Crystal & Space group & Functional & Remark & Result \\
\hline
Ge1 O4 Si1 & Cm & HISS & - & computed band gap 7.8 eV \\
Cu2 S4 Si1 Sr1 & I-42m & PET-MAD-S 1.6 (machine-learned potential) & - & volume 20 Å³ per atom \\
As1 B2 Ga4 N4 P1 & Cm & r²SCAN & - & mean electron mass 0.23 electron masses \\
Zn2STe & P3m1 & PBE0-1/3 & without LO-TO splitting & top optical phonon 332 cm⁻¹ \\